formula  space group  system  method  remark  result
Ge1 La6 Se5(010) surface  C2/m, monoclinic  12.8 Å thick  HISS  -  near-Fermi-level density of states (DOS, window half-width ≈ 0.2 eV) 0.463 states/eV per atom
Fe6Co4PtNi  P4mm  Al substituting for Co (site 3 of 4), 25% Al  PBEsol  -  near-Fermi-level density of states (DOS, window half-width ≈ 0.4 eV) 0.870 states/eV per atom; electron spin polarization in an energy window around EF -52.61 %; net spin magnetisation per cell 21 μB; highest spin moment of any atom 2.835 μB
Co1 Mg1 O3(0001) surface  R-3, rhombohedral  18.0 Å thick  PBEsol  -  electron work function 6.66 eV
ordered Mg0.5Cd0.5S0.75Te0.25(11-20) surface  R3m, rhombohedral  8.4 Å thick  HSE06  -  theoretical band-gap energy 2.61 eV
Pd2Ag5  C2/c  -  EAM (force field)  -  volume 16.4 A^3/atom
SnSe  P21/m  sheet, 2 layers  r2SCAN+rVV10  doubtful: the cells may differ in a second way, such as a distortion that only some of them made, so their differences needn't come from the stated change  hole effective mass mh* harmonically averaged over directions 0.230 mₑ
Nb2O5  P-1  Sn substituting for Nb, 1 in 8  SOGGA11  -  theoretical highest occupied to lowest unoccupied eigenvalue gap 0.289 eV
keatite (silica)  -  gallium substitutional on silicon (GaSi) (site 1 of 2), substituted fraction x = 1/12  r2SCAN  -  a 7.537 Å; c lattice constant 8.848 Å; average bond length at the dopant site (4 nearest neighbors) 1.807 Å; relative change in mean atomic volume 0.445 %